At the r2SCAN+rVV10 level, a shorted capacitor of wurtzite Al0.67Sc0.33N (0001) between Ru(0001) electrodes (8 cation planes thick, ordered alloy with zigzag chains of the rarer cation, hcp Ru strained to fit the film, abrupt single-domain model, at the interface that the polarization points away from) (remark: not checked against measurements) shows an areal density of N(film)–Ru(electrode) contacts of 16.9 per nm², a length of the shortest contact between nitrogen in the film and ruthenium in the electrode of 2.06 Å, an average N(film)–Ru(electrode) contact distance of 2.30 Å, an areal density of Al(film)–Ru(electrode) contacts of 13.3 per nm², a length of the shortest contact between aluminum in the film and ruthenium in the electrode of 2.69 Å and an average Al(film)–Ru(electrode) contact distance of 2.92 Å.